VBe$_{16}$Sn$_{7}$Ge$_{8}$As$_{32}$ (P$\bar{4}$, No. 81) | r2SCANh | calculated band gap 0.77 eV